DFT results

formula	system	theory	remark	lowest-energy charge state with the Fermi level at the Si0.75Ge0.25 valence band edge [e]	stable charge q at the Si0.75Ge0.25 conduction-band edge Fermi level position [e]
near-interfacial H_i defect in a heterostructure of HfO2/SiO2 on Si0.75Ge0.25(001) epitaxially strained to Si	1.6 Å into the amorphous SiO2 from interface 4, the lower (001) face of Si0.75Ge0.25 against SiO2, bonded to 1 O at charge +1, bonded to 1 Si at charge -1	r2SCAN meta-GGA	one site in one model; shallow levels aren't counted; probably a metastable form	1	-1
interstitial H near the interface of SiO2 on Si0.75Ge0.25(001) strained to Si	1.0 Å into the Si0.75Ge0.25 from interface 2, bonded to 1 O at charge +1, bonded to 1 Si at charge -1	TASK	one site in one model; shallow levels aren't counted; its depth differs with its charge	1	-1
interstitial H near the Si0.75Ge0.25/Si(001) interface, with the Si0.75Ge0.25 pseudomorphic	1.3 Å into the Si from interface 1, bonded to 2 Si at charge +1, bonded to 1 Si at charge -1	HISS	one site in one model; shallow levels aren't counted	1	-1